Simulation summary

compound	symmetry	system	functional	remark	E_f [eV]
yttrium fluoroselenide	Pnma	neutral Y vacancy (VY), 24-atom cell, chemical potentials of the pure elements	DFT-PBEsol	doubtful: the cell, or its vacuum, may be too small for this result	7.91
In5AlSb6	P-4m2	neutral Sb-on-In antisite defect (SbIn) (site 2 of 3), 24-atom cell, chemical potentials of the pure elements	PET-OMAD-S (machine-learned potential)	-	1.14
PtPdNi2	Cm	neutral Pd vacancy (VPd), 36-atom cell, chemical potentials of the pure elements	PET-OMat-S (machine-learned potential)	-	1.44
Sc3Pt7Si4	P-1	neutral Si-on-Pt antisite defect (SiPt) (next to 4 Si), 28-atom cell, chemical potentials of the pure elements	DFT-PBEsol	-	2.05
Ba2NiCu	R3m	neutral Cu-on-Ni antisite defect (CuNi), 28-atom cell, chemical potentials of the pure elements	MS-PBEl	doubtful: it includes the strain energy of another functional's geometry	-0.18
TaNbMo4P6	P-6m2	neutral Mo-on-Nb antisite, 48-atom cell, from the pure elements	r2SCAN+SOC	doubtful: it includes the strain energy of another functional's geometry	0.69
AgMnInTe3	P1	neutral Ag-on-Mn antisite, 36-atom cell, from the pure elements	DFT (LDA)	doubtful: it includes the strain energy of another functional's geometry	0.03
Ba3InS4Cl	I4/mcm	neutral In vacancy (VIn), 36-atom cell, chemical potentials of the pure elements	DFT (LDA)	doubtful: it includes the strain energy of another functional's geometry	4.64
TaRhNi2	Amm2	neutral C interstitial, 32-atom cell, from the pure elements	DFT-HSE06	doubtful: it includes the strain energy of another functional's geometry	1.50
Y2CoZn	Fm-3m	neutral Zn-on-Y antisite defect (ZnY), 32-atom cell, chemical potentials of the pure elements	r2SCAN+rVV10	doubtful: the cells may be in different spin or electronic states, so their differences needn't come from the stated change	-1.44
As3Se2	R-3m	neutral Se vacancy (VSe), supercell of 35 atoms, under arsenic-rich conditions	r2SCAN+D3(BJ)-ATM	-	-0.16
Cu2Al5	R-3m	neutral Al-on-Cu antisite defect (AlCu), supercell of 49 atoms, under aluminum-rich conditions	DFT-PBEsol	doubtful	0.04